ωB97M-V with measured sublimation enthalpies run on the reaction MoOCl4(g) + 2 SiH4(g) → Mo(s) + 2 SiCl2(g) + 4 H2(g) + 1/2 O2(g) (remark: this method missed its lab check) finished: reaction enthalpy at 298 K = 0.91 eV
ωB97M-V with measured sublimation enthalpies run on Ru(CH2CHCHCH2)(CO)3/N2O process for Ru, Ru(CH2CHCHCH2)(CO)3(g) + 11 N2O(g) → Ru(s) + 7 CO2(g) + 3 H2(g) + 11 N2(g) (remark: this method missed its lab check) finished: reaction enthalpy at 298 K = -34.61 eV
ωB97M-V with measured sublimation enthalpies run on the reaction 1/2 [RhCl(CO)2]2(g) + 1/4 Si2H6(g) → Rh(s) + 1/2 SiCl2(g) + 2 CO(g) + 3/4 H2(g) (remark: this method missed its lab check) finished: reaction enthalpy at 298 K = 0.40 eV